Simulation summary

Q: What does MACE-MPA-0 (machine-learned potential) give for a neutral arsenic-on-gallium antisite defect (site 2 of 2) in AlAs3GaIn in Pm (relative to the pure elements, supercell of 24 atoms)?
A: The formation energy is 1.63 eV.

Task: estimate the LDA result for a neutral Sb-on-As antisite in Ge2SbAsTe5 in P3m1 (36-atom cell, from the pure elements).
Answer: formation energy -0.19 eV

Task: estimate the PBEsol result for a neutral Ge vacancy in GeSiO4 in Cmmm (24-atom cell, from the pure elements) (remark: doubtful: it includes the strain energy of another functional's geometry).
Answer: formation energy 10.17 eV

Q: What does PET-OMat-S (machine-learned potential) give for a neutral zinc-on-platinum antisite defect in AgPt2Zn in P4/mmm (relative to the pure elements, supercell of 32 atoms)?
A: The formation energy is -0.50 eV.

Task: estimate the PBEsol result for a neutral oxygen monovacancy (site 1 of 3) in bilayer iridate Ir2O7Sr3 in Ccce (relative to the pure elements, supercell of 48 atoms).
Answer: formation energy 3.84 eV

Task: estimate the r2SCAN+rVV10 result for a neutral oxygen monovacancy in chromium(III) oxychloride in Pmmn (relative to the pure elements, supercell of 24 atoms).
Answer: formation energy 5.40 eV

Q: What does PBE give for a neutral Al vacancy in InAlS3 in P63/mmc (30-atom cell, from the pure elements) (remark: doubtful: it includes the strain energy of another functional's geometry)?
A: The formation energy is 4.16 eV.

Task: estimate the r²SCAN result for a neutral selenium-on-sulfur antisite defect (site 3 of 3) in HgS3Se2Zn4 in Cm (relative to the pure elements, supercell of 30 atoms) (remark: doubtful: it includes the strain energy of another functional's geometry).
Answer: formation energy 0.28 eV

Task: estimate the MACE-MPA-0 (machine-learned potential) result for a neutral Cd vacancy in PbCdBr4 in P2/m (24-atom cell, from the pure elements) (remark: doubtful: it includes the strain energy of another functional's geometry).
Answer: formation energy 2.94 eV

Task: estimate the PBEsol result for the neutral gadolinium self-interstitial in gadolinium oxyfluoride in R-3m (relative to the pure elements, supercell of 24 atoms).
Answer: formation energy 5.19 eV

Task: estimate the WC result for neutral hydrogen in an interstitial position in silicon (relative to the pure elements, supercell of 32 atoms) (remark: doubtful: it includes the strain energy of another functional's geometry).
Answer: formation energy 1.41 eV

Q: What does SevenNet-l3i5 (machine-learned potential) give for a neutral nitrogen monovacancy in germanium nitride in I-43d (N-rich limit, 28-atom supercell)?
A: The formation energy is 1.74 eV.

Q: What does PBE give for a neutral gallium-on-lutetium antisite defect in FeGaLuO4 in R3m (relative to the pure elements, supercell of 28 atoms)?
A: The formation energy is 5.23 eV.

Task: estimate the SevenNet-l3i5 (machine-learned potential) result for a neutral Si vacancy (site 1 of 3) in Si5C2Ge3 in C2 (30-atom cell, from the pure elements).
Answer: formation energy 1.96 eV

Task: estimate the MACE-MPA-0 (machine-learned potential) result for a neutral gallium monovacancy (site 1 of 3) in As4Ga3In2P in Cm (relative to the pure elements, supercell of 30 atoms).
Answer: formation energy 2.46 eV

Q: What does PBE give for a neutral P interstitial in Ga2Al2PAs3 in P3m1 (32-atom cell, from the pure elements)?
A: The formation energy is 2.55 eV.